DFT results

r2SCAN run on ZrMoGe (Pnma) finished: K_0 = 179 GPa
r2SCAN run on schafarzikite-type MgSb2O4 finished: K_0 = 57 GPa
r2SCAN run on ordered LiCd0.5Zn0.5P (R3m, #160) finished: K_0 = 63 GPa
r2SCAN run on RhSbSe (P213) finished: K_0 = 123 GPa
r2SCAN run on Ba8Pt5 (Amm2, #38) finished: K_0 = 31 GPa
r2SCAN run on Ca2Pt7InAs3 (I-4m2) finished: K_0 = 143 GPa
r2SCAN run on YPd3Ga2 (P6/mmm, #191) finished: K_0 = 135 GPa
r2SCAN run on BaGeTeO6 (P312, #149) finished: K_0 = 106 GPa
r2SCAN+rVV10 run on Ag2SnSe2S (Cmc2_1, #36) finished: K_0 = 48 GPa
r2SCAN+rVV10 run on Ta2Pd3S8 (Pbam, #55) finished: K_0 = 37 GPa
r2SCAN run on PtAuAsS2 (Cmc2_1, #36) finished: K_0 = 87 GPa
r2SCAN+rVV10 run on Hf2SiAsTe2 (P-4m2, #115) finished: K_0 = 51 GPa
r2SCAN run on YNi2P2 (I4/mmm, #139) finished: K_0 = 156 GPa
r2SCAN+U run on Mn21O40 (P1, #1) finished: K_0 = 115 GPa
PBEsol run on Hf3Sb (I-4, #82) finished: K_0 = 123 GPa
r2SCAN+U run on Y24Cu7TiO48 (P1, #1) finished: K_0 = 147 GPa